Computed values

* organosilicate glass (SiCOH) with CH3/Si = 1 (Si₂₂C₂₂O₃₃H₆₆ model), reaction Si-CH3 + NH3 → Si-NH2 + CH4 of one molecule with one Si-CH3 bond, mean value for 2 representative bonds: rev-vdW-DF2 on r2SCAN+rVV10 geometries (remark: barely checked against measurements; the glass is a bond-switching model; probably about 0.2 eV too low, to judge by coupled cluster on molecules; the molecule may have easier ways to react; at some sites it includes the molecule's move from another atom, where it may react more easily) barrier height from the molecule's lowest-energy configuration adjacent to the bond 1.95 eV
* Mo(C₆H₆)₂ adsorbed on the clean α-MoO₃(010) surface, coverage 0.77 per nm², reacted: split into MoC6H6 (on O) and C6H6 (unbound), 6 Mo-C bonds opened: HSE06-D3//r2SCAN+rVV10 (remark: not checked against measurements; electrons probably enter the slab's conduction band, so it's sensitive to the cell and method; other products may be lower) E_ads for reactive adsorption from the gas phase (negative if exothermic) -2.08 eV
* gas-phase oxidative addition Rh(EtCp) + SiH2Cl2 → Rh(SiH2Cl)(EtCp)Cl: PW6B95-D3(BJ)//ωB97X-D3(BJ) (remark: the same calculation in ωB97M-V missed its lab check on transition metals' reaction enthalpies) ΔH_rxn at 298 K -178.0 kJ/mol
* Ru(0001), with a quarter layer of O in hcp hollows (2×2), O atom (bonded to C, and to Ru of the surface; accepting an H bond from O) of intact adsorbed acetylacetone (enol), coverage 0.99 per nm²: RPBE ΔSCF on r2SCAN+rVV10 geometries (remark: not checked against measurements) core-level O 1s binding-energy shift (relative to O bonded to C in gaseous Hacac, after adding the adsorbate-free surface's work function) -0.69 eV
* Rh(111) with adsorbed CCHCHCHCCH₂CH₂CHO: rev-vdW-DF2 (remark: some starts fell apart, so it may be short-lived) Bader charge on the adsorbate (net) -0.92 e, adsorption-induced work function change at a coverage of one adsorbate per 1.01 nm² -1.03 eV, highest-frequency harmonic mode of the adsorbate 3054 cm-1
* surface reaction HCOOH_ads → HCOO_ads + H_ads on Mo(110) with 10.7 × 10¹⁴ cm⁻² of preadsorbed F, A = 1.12 nm²: harmonic transition-state theory on RPBE//rev-vdW-DF2 (remark: the layer rearranges into a higher form than its reference, and a lower one may exist; the layer has a lower arrangement that the search missed; the barrier may be too high, as the path starts above the reactants' lowest state) log₁₀ of the forward rate constant kf (s⁻¹) at 200 °C 7.7, log₁₀ of the forward rate constant kf (s⁻¹) at 300 °C 8.8, log₁₀ of the forward rate constant kf (s⁻¹) at 400 °C 9.6, log10 kb (s⁻¹ per site, unit coverages) at 300 °C -0.2
* amorphous In-Ga-Zn oxide (In:Ga:Zn = 2:2:1), In atom (bonded to 6 O at 2.12 to 2.34 Å) (the lower in coupling of 2 such), defect-free, quenched sample 7: LAK on r2SCAN geometries (remark: such values missed their lab check, which had only other elements; a learned potential made the glass) ¹¹⁵In quadrupolar coupling constant C_Q 122 MHz
* O vacancy holding two H in amorphous In-Ga-Zn oxide (In:Ga:Zn = 10:1:1), sample of 7 electron-trapping sites, Fermi energy at the conduction band edge: hybrid DFT (HSE06) (remark: a learned potential made the glass; not checked against measurements) fraction of sites with stable charge state +2 100 %
* C40 NbSi2(0001) / 7 atomic planes of Ta-terminated rock-salt TaN(111) / C40 NbSi2(0001) junction, stacking sequence from the bottom, 3:7:3 surface-cell match, coherency strain at most 0.6%, relative azimuthal rotation of close-packed rows between neighbours 17° then 17°: DFT (r2SCAN) (remark: an idealized interface) out-of-plane separation Δz between the adjoining surfaces of TaN and the lower NbSi₂ 2.30 angstrom, shortest Si–N interatomic distance at the lower NbSi₂/TaN interface 3.56 angstrom, shortest Si–Ta interatomic distance at the lower NbSi₂/TaN interface 2.47 angstrom, shortest Nb–N interatomic distance at the lower NbSi₂/TaN interface 3.74 angstrom, shortest Nb–Ta interatomic distance at the lower NbSi₂/TaN interface 2.69 angstrom
* reaction SiClOC(CH3)(CHC(CH3)(O))* → acac* + SiCl* on Sc/Si-terminated ScSi(010) (axes c < a < b), acac: acetylacetonate: harmonic transition-state theory on r2SCAN+rVV10//rev-vdW-DF2 (remark: the same calculation in rev-vdW-DF2 missed its lab check on barriers; the program warned about an electronic state; the path may rise further; only an estimate, as no saddle converged; further bonds break past the saddle) log₁₀ of the forward rate constant kf (s⁻¹) at 200 °C 12.4, log₁₀ of the forward rate constant kf (s⁻¹) at 300 °C 12.4, log₁₀ of the forward rate constant kf (s⁻¹) at 400 °C 12.4
* interstitial O in a non-crystalline In-Ga-Zn mixed oxide (In:Ga:Zn = 2:1:2 by moles of metal), site relaxing to a peroxide at q = 0, with O–Ga = 1.98 Å and O–In = 2.24 Å on one O, O–Zn = 1.95 and 1.99 Å on the other: HSE06 (relaxed in HSE06) (remark: a learned potential made the glass; not checked against measurements, and a related check on crystals missed; one site in one model; a lower form of another sort isn't counted) correlation energy U -1.29 eV
* α-Al2O3 [R-3c], Cu on Al's site, charge -1, spin 1/2, about C1 symmetry, nucleus: O with 3 Al at 1.81 to 1.91 Å and 1 Cu at 1.98 Å, 1.98 Å from the atom with the most spin, mean of 2 alike: hybrid DFT (HSE06) smallest-magnitude principal value of the ¹⁷O hyperfine tensor -7.10 MHz, ¹⁷O HFC principal value Aii (second largest in magnitude) -7.28 MHz, ¹⁷O A-tensor eigenvalue of largest magnitude -21.2 MHz, A_iso^core(¹⁷O) 2.88 MHz